Simulation summary

[PET-OMAD-S (machine-learned potential)] Ba₃MgSe₄ (space group #221) (remark: doubtful: the cell and its end members may not have kept one structure): excess enthalpy over a mechanical mixture of Fm3̄m MgSe and Fm3̄m BaSe = 172.0 meV/atom
[PET-OMAD-S (machine-learned potential)] BaMgSe₂ (space group #123) (remark: doubtful: the cell and its end members may not have kept one structure): excess enthalpy over a mechanical mixture of Fm3̄m MgSe and Fm3̄m BaSe = 284.5 meV/atom
[vdW-DF3-opt1] BaMg₃Se₄ (space group #221) (remark: doubtful: the cell and its end members may not have kept one structure): excess enthalpy over a mechanical mixture of Fm3̄m MgSe and Fm3̄m BaSe = 290.6 meV/atom